the gas-phase dissociative electron attachment e⁻ + AsH2(NMe2) → AsH2 + NMe2⁻ by r2SCAN-D4//ωB97X-D3(BJ) (remark: not checked against measurements) => 0 K thermochemical limit for the reaction 1.62 eV
the gas-phase ion-pair formation e⁻ + TiCl4(CO) → TiCl4⁻ + CO⁺ + e⁻ by ωB97M-V//ωB97X-D3(BJ) (remark: not checked against measurements) => 0 K thermochemical limit for the reaction 11.09 eV
dissociative attachment process e + C₂F₄ → F⁻ + C₂F₃ in the gas phase, parent molecule: tetrafluoroethylene by CCSD(T)//ωB97X-D3(BJ) (remark: not checked against measurements) => 0 K thermochemical limit for the reaction 2.07 eV
gas-phase electron–RuOI₂ collision process yielding the RuI₂⁺ fragment ion, a neutral O atom and 2 free electrons by PBE0-D3(BJ)//ωB97X-D3(BJ) (remark: not checked against measurements; a ground state's spin is unsure) => 0 K thermochemical limit for the reaction 12.95 eV
reaction Ir(OH)₂(g) + e⁻ → Ir(OH)⁺(g) + OH(g) + 2e⁻ by ωB97M-V//ωB97X-D3(BJ) (remark: not checked against measurements; a ground state's spin is unsure; spin-contaminated) => 0 K thermochemical limit for the reaction 12.62 eV
Cl⁻ formation from gaseous WCl₅(OH₂) by electron-induced ion-pair dissociation, leaving WCl₄(OH₂)⁺ by PBE0-D3(BJ)//ωB97X-D3(BJ) (remark: not checked against measurements) => 0 K thermochemical limit for the reaction 6.84 eV
the gas-phase dissociative electron attachment e⁻ + InMe(O2CH) → In(O2CH)⁻ + CH3 by ωB97M-V//ωB97X-D3(BJ) (remark: not checked against measurements) => 0 K thermochemical limit for the reaction 0.46 eV
gas-phase dissociative electron attachment e⁻ + FeCpCl → FeCp⁻ + Cl by r2SCAN-D4//ωB97X-D3(BJ) (remark: not checked against measurements) => 0 K thermochemical limit for the reaction 3.97 eV
the gas-phase ion-pair formation e⁻ + NCl2Br → NCl2⁺ + Br⁻ + e⁻ by CCSD(T)//ωB97X-D3(BJ) (remark: not checked against measurements) => 0 K thermochemical limit for the reaction 7.78 eV
gas-phase dissociative ionization e⁻ + Te(vinyl)Cl → TeCl + C2H3⁺ + 2 e⁻ by ωB97M-V//ωB97X-D3(BJ) (remark: not checked against measurements) => 0 K thermochemical limit for the reaction 11.03 eV
the gas-phase dissociative ionization e⁻ + TiCpCl2 → TiCl2 + Cp⁺ + 2 e⁻ by B2GP-PLYP-D3(BJ)//ωB97X-D3(BJ) (remark: not checked against measurements) => 0 K thermochemical limit for the reaction 12.33 eV
dissociative attachment process e + TaF₂(OH) → F⁻ + TaF(OH) in the gas phase by B2GP-PLYP-D3(BJ)//ωB97X-D3(BJ) (remark: not checked against measurements; a ground state's spin is unsure) => 0 K thermochemical limit for the reaction 3.32 eV
gas-phase dissociative ionization e⁻ + P(tBu) → P⁺ + tBu + 2 e⁻ by CCSD(T)//ωB97X-D3(BJ) (remark: not checked against measurements) => 0 K thermochemical limit for the reaction 12.86 eV
gas-phase dissociative ionization e⁻ + C6H5I → C6H4I (SMILES Ic1[c]cccc1) + H⁺ + 2 e⁻, parent molecule: iodobenzene by CCSD(T)//ωB97X-D3(BJ) => 0 K thermochemical limit for the reaction 18.42 eV
gas-phase dissociative ionization e⁻ + EtC≡CEt → CH3CHCCCH2CH3 + H⁺ + 2 e⁻, parent molecule: 3-hexyne by B2GP-PLYP-D3(BJ)//ωB97X-D3(BJ) (remark: this method's mean absolute error is over its lab check's limit) => 0 K thermochemical limit for the reaction 17.24 eV
gas-phase dissociative ionization e⁻ + TaF5(py) → TaF4(py) + F⁺ + 2 e⁻, py: pyridine by ωB97M-V//ωB97X-D3(BJ) (remark: not checked against measurements) => 0 K thermochemical limit for the reaction 23.72 eV
the gas-phase dissociative electron attachment e⁻ + GaClBr2 → GaClBr + Br⁻ by ωB97M-V//ωB97X-D3(BJ) (remark: not checked against measurements) => 0 K thermochemical limit for the reaction 0.20 eV
dissociative attachment process e + AsHI → I⁻ + AsH in the gas phase by PBE0-D3(BJ)//ωB97X-D3(BJ) (remark: not checked against measurements) => 0 K thermochemical limit for the reaction -0.81 eV
dissociative (e,2e) reaction of gas-phase InClI leading to neutral InCl and the I⁺ ion by CCSD(T)//ωB97X-D3(BJ) (remark: not checked against measurements) => 0 K thermochemical limit for the reaction 10.99 eV
the gas-phase dissociative ionization e⁻ + AuCl(CO) → AuCl⁺ + CO + 2 e⁻ by r2SCAN-D4//ωB97X-D3(BJ) (remark: not checked against measurements) => 0 K thermochemical limit for the reaction 13.00 eV
electron-induced cleavage of a free Fe(CO)₃(N₂) molecule into neutral Fe(CO)₃, the N₂⁺ fragment ion and 2 outgoing electrons by ωB97M-V//ωB97X-D3(BJ) (remark: not checked against measurements) => 0 K thermochemical limit for the reaction 16.54 eV
gas-phase dissociative ionization e⁻ + GaMe3(PH3) → GaMe2(PH3)⁺ + CH3 + 2 e⁻ by B2GP-PLYP-D3(BJ)//ωB97X-D3(BJ) (remark: not checked against measurements) => 0 K thermochemical limit for the reaction 8.35 eV
gas-phase dissociative electron attachment e⁻ + InMe2(nBu) → InMe2⁻ + nBu by PBE0-D3(BJ)//ωB97X-D3(BJ) (remark: not checked against measurements) => 0 K thermochemical limit for the reaction 1.26 eV
gas-phase dissociative electron attachment e⁻ + SbH2(vinyl) → SbH(vinyl) + H⁻ by B2GP-PLYP-D3(BJ)//ωB97X-D3(BJ) (remark: not checked against measurements) => 0 K thermochemical limit for the reaction 2.14 eV